| Formula | Space group | Functional | Remark | Result |
|---|---|---|---|---|
| AsCo7 | No. 187 | r2SCAN meta-GGA | - | maximum magnetic moment on an individual atom 1.92 μB; magnetisation μ0M 1.58 T; abs((N_↑ − N_↓)/(N_↑ + N_↓)) at EF 59 %; energy change from FM to the most stable non-FM ordering 123 meV per magnetic atom |
| Be2CoTi | No. 139 | r2SCAN meta-GGA | - | maximum magnetic moment on an individual atom 1.07 μB; magnetisation μ0M 0.00 T; abs((N_↑ − N_↓)/(N_↑ + N_↓)) at EF 0.00 %; energy change from FM to the most stable non-FM ordering -36.7 meV per magnetic atom |
| AlCuF5 | No. 15 | r2SCAN+U+rVV10 | - | maximum magnetic moment on an individual atom 0.82 μB; magnetisation μ0M 0.00 T; energy change from FM to the most stable non-FM ordering -1 meV per magnetic atom |
| CoTe8Zn7 | No. 216 | r2SCAN+rVV10 | - | maximum magnetic moment on an individual atom 2.32 μB; magnetisation μ0M 0.00 T; energy change from FM to the most stable non-FM ordering -38 meV per magnetic atom |
| BiNiO4 | No. 109 | r2SCAN+U | - | maximum magnetic moment on an individual atom 1.17 μB; magnetisation μ0M 0.17 T; energy change from FM to the most stable non-FM ordering 39 meV per magnetic atom |
| Fe25Ge12Ti11 | No. 123 | r2SCAN meta-GGA | the magnetic order is undecided | maximum magnetic moment on an individual atom 2.97 μB; magnetisation μ0M 0.08 T; abs((N_↑ − N_↓)/(N_↑ + N_↓)) at EF 81 %; energy change from FM to the most stable non-FM ordering 0.0 meV per magnetic atom |
| tetragonal La4Ni3O10 | - | r2SCAN meta-GGA | the magnetic order is undecided | maximum magnetic moment on an individual atom 1.27 μB; magnetisation μ0M 0.05 T; abs((N_↑ − N_↓)/(N_↑ + N_↓)) at EF 24 %; energy change from FM to the most stable non-FM ordering -6 meV per magnetic atom |
| Co4Ga2MnZr | No. 166 | r2SCAN meta-GGA | - | maximum magnetic moment on an individual atom 3.15 μB; magnetisation μ0M 0.61 T; abs((N_↑ − N_↓)/(N_↑ + N_↓)) at EF 60 %; energy change from FM to the most stable non-FM ordering 7 meV per magnetic atom |
| Ni4H3 | Cmmm | r2SCAN meta-GGA | the magnetic order is undecided | maximum magnetic moment on an individual atom 0.28 μB; magnetisation μ0M 0.00 T; abs((N_↑ − N_↓)/(N_↑ + N_↓)) at EF 0.00 %; energy change from FM to the most stable non-FM ordering -4 meV per magnetic atom |
| Cr3O14P4 | No. 2 | r2SCAN+U | the magnetic order is undecided | maximum magnetic moment on an individual atom 3.05 μB; magnetisation μ0M 0.10 T; energy change from FM to the most stable non-FM ordering -2 meV per magnetic atom |
| Ge3Mn3Mo2 | No. 193 | r2SCAN meta-GGA | - | maximum magnetic moment on an individual atom 3.65 μB; magnetisation μ0M 1.03 T; abs((N_↑ − N_↓)/(N_↑ + N_↓)) at EF 14 %; energy change from FM to the most stable non-FM ordering 21.2 meV per magnetic atom |
| FeNi2Pt | No. 131 | r2SCAN meta-GGA | - | maximum magnetic moment on an individual atom 3.28 μB; magnetisation μ0M 1.22 T; abs((N_↑ − N_↓)/(N_↑ + N_↓)) at EF 66 %; energy change from FM to the most stable non-FM ordering 62 meV per magnetic atom |
| Ni2O12Rb2S3 | No. 198 | r2SCAN+U | the magnetic order is undecided | maximum magnetic moment on an individual atom 1.76 μB; magnetisation μ0M 0.00 T; energy change from FM to the most stable non-FM ordering -2 meV per magnetic atom |
| OTi3W | No. 123 | r2SCAN meta-GGA | the magnetic order is undecided | maximum magnetic moment on an individual atom 0.44 μB; magnetisation μ0M 0.00 T; abs((N_↑ − N_↓)/(N_↑ + N_↓)) at EF 0.00 %; energy change from FM to the most stable non-FM ordering -4 meV per magnetic atom |
| B2Be2GdRu | No. 55 | r2SCAN meta-GGA | - | maximum magnetic moment on an individual atom 6.99 μB; magnetisation μ0M 1.13 T; abs((N_↑ − N_↓)/(N_↑ + N_↓)) at EF 19 %; energy change from FM to the most stable non-FM ordering 6 meV per magnetic atom |
| L12 Ni3V | - | r2SCAN meta-GGA | - | maximum magnetic moment on an individual atom 1.14 μB; magnetisation μ0M 0.00 T; abs((N_↑ − N_↓)/(N_↑ + N_↓)) at EF 0.00 %; energy change from FM to the most stable non-FM ordering -18 meV per magnetic atom |